Simulation summary

[r2SCAN+rVV10] (111)-oriented CoSi2 with a bare surface ending in the atomic planes Si, Co, Si, surface Si atom (bonded to 4 Co and 3 Si, and to Mo of the adsorbate; 1.5 Å below the adsorbate-free surface's top heavy atom) beside intact adsorbed MoO2Cl2, adsorption density 0.91 nm⁻² (remark: partly dissociated, with a bond stretched by over 18%): shortest Si–Co bond length = 2.19 Å, length of the longest silicon–cobalt bond = 2.36 Å, length of the shortest silicon–silicon bond = 2.56 Å, maximum Si–Si bond length = 2.60 Å, r(Si_surf–Mo_ads) = 2.53 Å